Ti3ZnN2(10-10) slab (P6_3/mmc) | r²SCAN | surface energy 1.71 J/m2
RhSc6Bi8Sr16TlO48(001) slab (P-1) | r²SCAN (remark: may be polar) | surface energy 1.15 J/m2
AlMn3I7(02-21) slab (R-3) | r2SCAN+U+rVV10 (remark: perhaps lowered by a distortion) | surface energy 0.16 J/m2
Zn3Mg2O5(120) slab (Pna2_1) | r²SCAN | surface energy 1.25 J/m2
TlBaBiTeO6 (P4/nmm), (001) surface | r2SCAN+rVV10 (remark: may be polar) | surface energy 0.91 J/m2
SiNH(01-18) slab (R3m) | r2SCAN+rVV10 (remark: perhaps lowered by a distortion) | surface energy 1.36 J/m2
CeInB2O6(0001) slab (R-3) | r²SCAN (remark: may be polar) | surface energy 1.41 J/m2
disodium peroxide(10-12) slab (P-62m) | PBEsol (remark: may be polar) | surface energy 0.67 J/m2
BeMg15O16(111) slab (Cm) | r²SCAN | surface energy 1.07 J/m2
Sn6Cu3Ir8Zr7Sc3Li4Sb4(100) slab (Pm) | r²SCAN (remark: may be polar) | surface energy 1.65 J/m2
Zn3Ni(110) slab (Pm-3m), no spin | r²SCAN | surface energy 1.34 J/m2
Ta2Sc4B6N3(10-15) slab (P-3m1) | r²SCAN | surface energy 1.81 J/m2
bismuth sesquioxide(111) slab (C2) | r²SCAN | surface energy 0.43 J/m2
Sr2PtO3 (Imm2), (110) surface | r2SCAN+rVV10 (remark: may be polar) | surface energy 1.23 J/m2
Cs12Ag6Bi5AuCl36 (C2/m), (010) surface | r²SCAN | surface energy 0.18 J/m2
Mn4Po3Se(110) slab (I-42m), no spin | r²SCAN | surface energy 0.35 J/m2
VZn4Mg11S16(001) slab (I4/mmm) | r²SCAN | surface energy 0.43 J/m2
PtGe2O6 (P42/mnm), (211) surface | r²SCAN | surface energy 1.51 J/m2
elemental bismuth(0001) slab (P-3m1) | r2SCAN+D4 | surface energy 0.21 J/m2; vs measured: Bi (phase not stated): mean surface energy 0.5 J/m² (513 K)
V3GaSi5 (P3121), (02-21) surface | r²SCAN | surface energy 2.10 J/m2
CaCrTeO6 (P-31c), (0001) surface | r²SCAN | surface energy 0.87 J/m2
Ca3O5C(112) slab (I4/mcm) | r²SCAN | surface energy 0.89 J/m2
Th2CaGe2(310) slab (P4/mbm) | r²SCAN | surface energy 1.08 J/m2
tricalcium divanadate(11-20) slab (R-3c) | r²SCAN | surface energy 0.86 J/m2
TaMgLaCaO6(001) slab (Pc) | r²SCAN | surface energy 1.44 J/m2
Ba2La3AsSe2S2 (I4/mmm), (001) surface | r²SCAN | surface energy 0.34 J/m2
Be2SiC2(203) slab (P4_2/nmc) | r²SCAN | surface energy 1.87 J/m2
Sr2CoSb2 (I-42d), (101) surface | r2SCAN+rVV10 | surface energy 0.75 J/m2
NaNbS6 (Cc), (110) surface | r2SCAN+rVV10 | surface energy 0.25 J/m2
ZnMgCuTe3(010) slab (C2/m) | r2SCAN+rVV10 (remark: perhaps lowered by a distortion) | surface energy 0.46 J/m2
Mg8Bi7 (P-3m1), (01-12) surface | r2SCAN+rVV10 | surface energy 0.41 J/m2
Ir4Si3As2Te3(10-1) slab (C2) | r2SCAN+rVV10 | surface energy 1.59 J/m2